(110)-oriented inverse Heusler Mn2CoSi surface, 7.9 Å film by DFT-PBE (remark: doubtful) -> surface energy 2.4 J/m2